Simulation summary

adsorbate-free cubic-phase TaN(100) with structural distortion, surface Ta atom (bonded to 5 N, and to N of the adsorbate; 0.6 Å below the adsorbate-free surface's top heavy atom) beside intact adsorbed SiMe3(NHSiMe3), adsorbed at an areal density of 0.65/nm² / r2SCAN ΔSCF on r2SCAN+rVV10 geometries (remark: its lab check passed, but had no case like this; the thin slab distorts; the surface is metastable, as it has a lower form; the slab is probably too thin, so it may be 0.4 eV off; its calibration, in a metal, may not carry over; at best metastable, as a reacted form is lower) / core-level Ta 4f7/2 binding energy (from the Fermi level, calibrated to one measured line): 24.05 eV